Computed values

When a T-phase (P42/nmc) HfO₂ (001) film with 6 layers of metal ions and vacuum on both sides (indexed on a 3.6 × 3.6 × 5.2 Å cell, with 4 H2O taken up on each face per 25 Å² cell) is calculated with HSE06 on r2SCAN+rVV10 geometries (remark: not checked against measurements; it may have no barrier to the lower form; only metastable), the ΔE vs. bulk m-phase (P21/c) and free H₂O at 0 K is 31.5 meV per cation.